formula, space group, method, formation enthalpy [eV/atom]
potassium bismuth telluride (KBiTe), "R-3m, rhombohedral", optB86b-vdW, -0.47